First-principles data

According to HSE12s, trigonal Al2In4AsSb5 (#156) has a calculated minimum direct energy gap of 0.302 eV. According to HSE, tetragonal Ga2InP2As (#119) (at 0.5 GPa) has a calculated band gap of 1.64 eV. At the PBEsol+SOC level, tetragonal Cd2RuTi3 (#123) shows a density of states within about 0.2 eV of the Fermi energy of 0.916 states/eV per atom, a highest spin moment of any atom of 0.592 μ_B and a maximum magnitude of the site-projected orbital moment of 0.014 μ_B. At the HISS level, Ni3In2Au (P6/mmm) shows a density of states within about 0.2 eV of the Fermi energy of 0.430 states/eV per atom. At the HSE level, rhombohedral ZnSiAs2 (#160) (remark: doubtful: it includes the strain energy of another functional's geometry) shows a heat of formation of -0.16 eV/atom. In the lab, ZnSiAs2 (I-42d) shows a formation enthalpy of -92.9 kJ/mol, or -0.241 eV/atom. At the LDA (VWN) level, CoFe7 (Fm-3m) (remark: doubtful) shows a net magnetic moment μ of 0.00 Bohr magnetons per atom. According to GGA-PBEsol, YHfPtPd (F-43m) has a single-crystal elastic constant C44 of 14.71 GPa, a Poisson's ratio (Voigt–Reuss–Hill average) of 0.436, a longitudinal wave speed c_L in a polycrystal of 3.675 km s⁻¹, a v_t (polycrystal) of 1.241 km s⁻¹ and a Debye temperature from elastic constants of 157.2 K. At the AM05 level, cubic FeSc3O (#221) (-1.5% biaxial strain in the (111) plane, other dimensions held) shows a calculated band gap of 0.00 eV. At the r²SCAN level, orthorhombic PtRhRuNb (#47) shows a heat of formation of -0.56 eV/atom. At the GGA-PBEsol level, trigonal HgLaKBr6 (#149) (at 1 GPa) (remark: without LO-TO splitting) shows a highest optical phonon frequency at Γ of 170 cm⁻¹. According to vdW-DF2, trigonal LuY2LaO6 (#156) (-1% biaxial strain in the (0001) plane) (remark: doubtful: the cell isn't fully relaxed) has a strain-induced change in total energy of 2.436 meV per atom and a ⟨σ_∥⟩ (tension positive) of -2.501 GPa. According to HSE, orthorhombic Al3InP2As2 (#35) (on the lattice of InAl3P2Sb2) has a calculated band gap of 1.66 eV. At the GGA-PBEsol level, tetragonal KRb5SOTe (#99) shows a heat of formation of -0.95 eV/atom. According to GGA-PBEsol, beta-Co2As2O7 (#12) (at 10 GPa) has a frequency of the lowest Γ-point optical mode (negative values denote imaginary frequencies) of -111.2 cm⁻¹. According to WC, wolframite-type MoMgO4 (remark: doubtful) has an orientationally averaged effective hole mass (harmonic average) of 2.888 m₀. According to PBEsol+DMFT, tetragonal FeSi2 (#136) has a largest paramagnetic-state d-shell local moment at long times of 0.053 μ_B and a max. d-shell μ_inst of 1.548 μ_B. According to DD-RSH-CAM, rhombohedral HgMgO2 (#166) has a calculated band gap of 4.09 eV. At the r²SCAN level, rhombohedral GaLuF6 (#148) shows a static dielectric constant ε_0 of 6.2. At the GGA-PBEsol level, tetragonal Ag2SrSe2 (#139) shows a calculated minimum direct energy gap of 0.560 eV. According to optB86b-vdW, In7P2As3Sb2 (R3m) (-2.25% uniaxial strain along [1-100]) has a calculated band gap of 0.00 eV. At the HSE level, monoclinic Cu2Ni (#12) shows a calculated band gap of 0.00 eV. According to HSE06+D3(BJ), orthorhombic BiSbSe3 (#31) has a calculated minimum direct energy gap of 1.416 eV. At the LDA level, TlHCl2 (R-3m) shows an orientationally averaged effective hole mass (harmonic average) of 2.362 m₀, a single-crystal elastic constant C11 of 18.56 GPa, a single-crystal elastic constant C12 of 17.61 GPa, a single-crystal elastic constant C13 of 20.04 GPa and a single-crystal elastic constant C33 of 29.71 GPa. According to r2SCAN+rVV10, cubic CoFeWSi (#216) (on the lattice of NbFeCoSi) has a calculated band gap of 0.00 eV.